Computed values

With optB88-vdW//rev-vdW-DF2, we obtain for CH2OH adsorbed on the MeCp-precovered Ir(111) surface (1.9 MeCp/nm²) (supercell area of 1.61 nm²) (remark: the same calculation in rev-vdW-DF2 missed its lab check on clean surfaces) a formation energy referenced to gas-phase CH4, H2O and H2 of 0.91 eV.
Calculations on CH2CHCH(CH2)O adsorbed on Rh(100) with optB88-vdW//rev-vdW-DF2 (remark: the same calculation in rev-vdW-DF2 missed its lab check) yield a formation energy referenced to gas-phase CH4, H2O and H2 of 3.02 eV.